DFT-PBEsol run on Sc5InN6 (space group P2/m, #10), +0.8% biaxial strain parallel to (001) finished: lattice constant a = 5.552 Å, lattice constant b = 3.211 Å, lattice constant c = 7.749 Å, density = 5.092 g/cm³, mean distance to the nearest neighbour = 2.232 Å, shortest distance from N to its first shell of neighbours = 2.199 Å
DFT-PBE run on Ag2PdH4 (space group I4/mmm, #139) (remark: without LO-TO splitting) finished: highest zone-center phonon frequency = 1671 cm-1
DFT-PBEsol run on zinc blende Si0.5Ge0.5 (space group F-43m, #216), -0.8% biaxial strain parallel to (001) finished: computed band gap = 0.37 eV; vs lab value: Si0.5Ge0.5 (alloy, amorphous): optical gap 1.45 eV (film, hydrogenated a-Si,Ge:H, about 50 at.% Ge, glow discharge, Tauc plot)
rev-vdW-DF2 run on PbSnS2 (space group Pmc2_1, #26) finished: volume = 25.3 Å³/atom